First-principles data

LAK on r2SCAN geometries gives a Ga atom (bonded to 4 O; 3.90 Å from the defect) (the higher in coupling of 2 such) at an O vacancy holding one H (charge -1; as H on metal; the missing O was bonded to 3 Ga; nearest metals Ga at 1.5 Å, Ga at 1.6 Å, Ga at 2.1 Å, Ga at 2.7 Å and Ga at 3.4 Å) in amorphous In-Ga-Zn-O (In:Ga:Zn = 1:4:1) (remark: such values missed their lab check; a learned potential made the glass; metals trap two of the electrons, and in HSE06 such forms are almost never as stable as charge +1) a gallium-71 quadrupolar coupling C_Q of 23.2 MHz.